Computed values

lithium nickel oxide (LiNiO$_{2}$) [C2/m], (100) facet, film 4.7 angstroms in thickness; DFT (PBEsol); net magnetization 0.2 μ_B/atom
CrHf$_{2}$N$_{3}$ [Fmmm]; DFT (PBEsol); net magnetization 0.4 μ_B/atom
1T-chromium ditelluride, ultrathin sheet, 2 layers thick; PW91; net magnetization 0.8 μ_B/atom
Co$_{2}$Rh [Immm], (010) facet, film 9.0 angstroms in thickness; DFT (PBE); net magnetization 1.6 μ_B/atom